Simulation summary

formula & space group & case & method & remark & result \\
\hline
Ga$_2$TeSe & P6$_3$mc, hexagonal & freestanding sheet, 4-layer-thick film & PBE+D3(BJ) & - & cleavage energy 0.32 J/m² \\
SnSi$_3$ & P3m1, trigonal & - & r2SCAN & - & lattice constant a 4.025 Å; lattice constant c 6.687 Å \\
GeSiN$_2$O(010) slab & Cm, monoclinic & 9.0 Å slab & RPBE & doubtful: it includes the strain energy of another functional's geometry & surface energy 1.66 J/m² \\
gallium(II) sulfide (GaS) & R$\bar{3}$m, rhombohedral & freestanding sheet, 3-layer-thick film & r2SCAN+D3(BJ) & - & cleavage energy 0.27 J/m² \\
MgNi$_2$O$_4$ & I4$_1$/a, tetragonal & $\mathrm{Ag_{Mg}}$ center, on 1 of 4 sublattice sites & mBJ & - & net spin moment of the cell 7 μB; largest spin moment on one atom 1.156 μB \\
rhombohedral aluminum carbide & - & $\mathrm{Mg_{Al}}$ center (site 1 of 2), on 1 of 16 sublattice sites & PBEsol & - & substitution energy 2.45 eV \\
HfPdSi & Pnma, orthorhombic & $\mathrm{Ag_{Pd}}$ center, on 1 of 8 sublattice sites & PBEsol & - & lattice constant a 6.532 Å; lattice constant b 3.878 Å; lattice constant c 7.548 Å; mean distance from the doped site to its 12 nearest neighbours 2.835 Å; change in volume per atom 0.704 % \\
2H-tungsten ditelluride & - & freestanding sheet, 1 ML & optB86b-vdW & - & formation energy 0.04 eV per atom \\